Formula & Symmetry & Case & Functional & Result \\
\hline
Sr3Au4Al2 & C2/m & neutral Sr interstitial, 27-atom cell & PBEsol & DOS near EF (about ±0.4 eV) 0.535 states/eV per atom \\
Y2Ag2Te3S & Cm & - & r2SCAN & me* 0.60 m_e \\